Crystal, Symmetry, Case, Functional, Remark, Result
reaction MoH2Cp2(g) + 16 N2H4(g) → Mo(s) + 10 HCN(g) + 22 NH3(g), -, -, r²SCAN+rVV10//rev-vdW-DF2, "this method missed its lab check, putting depositions too far uphill", "electronic energy of reaction -10.11 eV; free energy change of the reaction at 200 °C, 1 bar of each gas -22.80 eV; free energy change of the reaction at 300 °C, 1 bar of each gas -25.14 eV; free energy change of the reaction at 400 °C, 1 bar of each gas -27.49 eV"
amorphous indium gallium zinc oxide with an atomic ratio of In:Ga:Zn = 2:1:2, -, "Zn atom (bonded to 4 O; 3.45 Å from the defect) at interstitial H (charge -1; as a hydroxyl; nearest metals Zn at 2.6 Å, In at 2.6 Å, In at 2.9 Å, In at 2.9 Å and In at 3.0 Å)", r2SCAN, "not checked against measurements; a learned potential made the glass; it may ionize in a larger cell; metals trap two of the electrons, and in HSE06 such forms are almost never as stable as charge +1; without the cell's charged background, about 0.2 eV higher per unit of positive charge; with the core hole its sign may differ", initial-state ΔBE(Zn 1s) vs. the Zn mean in the defect-free film 0.04 eV; change in the atom's initial-state Zn 1s binding energy on introducing the defect -0.03 eV
the aqueous cleavage of the Ta-O bond of TaO(OH)2-OTaO(OH)2 (a cluster model of Ta2O5) by H3PO4, -, "1 further explicit water, etchant at 1 mol/L, a path on which the metal first binds the new group", B3LYP-D4/C-PCM, "this method missed its lab check; the metal has fewer neighbors than in many solids, so may react far more easily than its film; the metal may hold too few waters; ωB97M-V's barriers on metals are below measured ones; forms with a further bridge, which can be much lower, were left out", ΔG at 25 °C from the lower to the upper of the two points defining the ωB97M-V barrier 56.7 kJ/mol
a W vacancy near the interface of h-BN on monolayer WSe2, -, "3.2 Å into the monolayer WSe2 from interface 2, at a site bonded to 6 Se, Fermi level at the VBM of monolayer WSe2, against bcc W", r²SCAN+rVV10, one site in one model; includes a wider rearrangement of the stack; not converged with the cell's size; not checked against measurements, formation energy of the +1 charge state 5.78 eV; formation energy of the 0 charge state 5.56 eV
"aqueous conversion of [Ce(C3H2O4)2(H2O)4]⁻ (square antiprismatic, doublet, ligand bound by 4 carboxyl O) to [Ce(C3H2O4)2(H2O)4]⁻ (capped octahedral, doublet, ligand bound by 3 carboxyl O)", -, "ligand, in any protonation state: malonate", r²SCAN-D4/SMD//B3LYP-D4 with no outer waters, "not checked against measurements; Ce's f orbital was held fixed, which can move it by several kJ/mol", change in standard Gibbs free energy at 25 °C 15.3 kJ/mol
"RuO₂/o-Hf₀.₅Zr₀.₅O₂/RuO₂ stack in short circuit ((001)-oriented Pca2_1 film, O-terminated (100) electrodes)", -, "8 cation planes thick, ordered alloy, rutile RuO2 strained to fit the film, abrupt single-domain model, polarization counted from cubic fluorite, with 1 O added for each outermost cation at its top interface, polarized away from the top interface", RPBE on r²SCAN+rVV10 geometries, not checked against measurements; sensitive to spin; sensitive to spin in the reference capacitor; the reference film became distorted at an interface, change in conduction band offset at the top electrode relative to the stoichiometric interface 0.19 eV
amorphous indium gallium zinc oxide with an atomic ratio of In:Ga:Zn = 1:1:4, -, "O atom (bonded to 2 In and 1 Ga; 3.29 Å from the defect) at an O vacancy holding one H (charge -1; as H on metal; the missing O was bonded to 1 In and 3 Zn; nearest metals Zn at 1.7 Å, Zn at 1.9 Å, Zn at 2.0 Å, In at 2.4 Å and Zn at 3.6 Å)", HSE06 on r²SCAN geometries, "such values missed their lab check; a learned potential made the glass; it may ionize in a larger cell; metals trap two of the electrons, and in HSE06 such forms are almost never as stable as charge +1; includes a lasting rearrangement of the glass", C_Q(¹⁷O) 4.05 MHz
WOCl₄(ads) on Si-terminated t-WSi₂(112) (Cl precoverage = 6.4 nm⁻²), -, in-plane cell area 1.24 nm², optB88-vdW//rev-vdW-DF2, the same calculation in rev-vdW-DF2 missed its lab check on clean surfaces; the surface itself rearranges; the layer has a lower arrangement that the search missed; may include a further rebuilding of the surface, adsorption energy (negative values indicate binding) -0.71 eV
α-cristobalite SiO₂(101) surface with 4.9 single silanol groups per nm², -, "band of the bend of CH bonded to two C and Ru (the 2nd highest in wavenumber of 5 such; one mode per cell) at the reacting site before the step O-Ru(C5H5)* + HCOOH → O-Ru(O2CH)* + CpH (earlier: RuCp2 binds at O-H and loses Cp as CpH), in-plane cell area of 1.6 nm²", PBEsol, "not checked against measurements; rough, from few k-points", in-plane infrared intensity I_x + I_y per cell 0.1 km/mol
divanadium nitride, #162, "Ir solute, chemical potentials bounded by the elemental phases or spontaneous vacancy formation, competing compounds not considered", PBEsol on r²SCAN geometries, not checked against measurements, "equilibrium E_a for interstitial diffusion from the ground-state site, V-rich 4.64 eV; equilibrium E_a for interstitial diffusion from the ground-state site, N-rich 6.32 eV"
hafnium zirconate, #7, "nearest-neighbor N_O–W_Hf pair, polar orthorhombic phase, Hf and Zr in alternate (001) planes, charge -1, spin 1, on the O site with 2 Hf and 2 Zr at a mean 2.19 Å, about C1 symmetry, nucleus: N with 1 W at 2.05 Å, 2 Zr at 2.09 to 2.18 Å and 1 Hf at 2.19 Å, part of the defect, 2.05 Å from the atom with the most spin", DD-PBE0 on HSE06 geometries, -, isotropic ¹⁴N hfcc -1.68 MHz; ¹⁴N dipolar HFCC A_dip (A∥ = A_iso + 2A_dip) -1.04 MHz; C_Q(¹⁴N) 1.20 MHz; atomic spin population (Voronoi partitioning) 0.071 electrons
In-Ga-O in the amorphous phase (In:Ga at. ratio 1:1), -, "36 In atoms, pristine, quenched model 6", r2SCAN, not checked against measurements; a learned potential made the glass, "standard deviation of the initial-state In 1s core-level shift across atoms 0.28 eV; lowest initial-state In 1s core-level shift (CLS) with respect to the mean binding energy -0.67 eV; maximum ΔE_B(In 1s) (initial-state, relative to the atoms' mean) 0.57 eV"